Calculated properties

compound & symmetry & method & κ$_{L}$ along a at 300 K (BTE, r2SCAN+U) [W/(m·K)] & lattice contribution to the thermal conductivity along b at 300 K (Peierls–Boltzmann equation, r2SCAN with a Hubbard U correction) [W/(m·K)] & lattice thermal conductivity along the c axis at 300 K (BTE, r2SCAN+U) [W/(m·K)] & largest principal value of the r2SCAN+U BTE lattice thermal conductivity tensor at 300 K [W/(m·K)] & r2SCAN+U BTE phonon MFP at 50% thermal conductivity accumulation at 300 K [nm] & r2SCAN+U BTE mean phonon thermal conductivity at 300 K neglecting phonon-isotope scattering [W/(m·K)] \\
\hline
monoclinic Cd2 O8 Pt3 & No. 12 & r2SCAN+U & 9.27 & 17.19 & 17.45 & 17.51 & 86.3 & 14.36 \\